{"formula": "ZnInGaO4", "sg": "R3m, rhombohedral", "case": "Pb at the Ga position, ordered approximant, net defect charge +1 e, 1×10²⁶ defects/m³, e-ph scattering omitted", "xc": "HSE06 (partly with r2SCAN force constants) + T-matrix and Boltzmann transport", "remark": "the same calculation in r2SCAN missed its lab check on dopants that give free carriers; the defect's scattering is probably a little low; the real, disordered material conducts heat much less well", "average phonon-defect scattering rate at 0.5 THz [ns⁻¹]": 0.029, "average phonon-defect scattering rate at 1 THz [ns⁻¹]": 0.60, "average phonon-defect scattering rate at 1.5 THz [ns⁻¹]": 5.3, "average phonon-defect scattering rate at 2 THz [ns⁻¹]": 29, "average phonon-defect scattering rate at 3 THz [ns⁻¹]": 55, "average phonon-defect scattering rate at 4 THz [ns⁻¹]": 40}